First-principles data

formula	symmetry	case	method	lattice energy in HSE06+MBD-FI [kJ/mol]
CoBiC3O3	#141	scheme: MBD-FI, parts: molecules	HSE06+MBD-FI (on r²SCAN+rVV10's structures)	153.0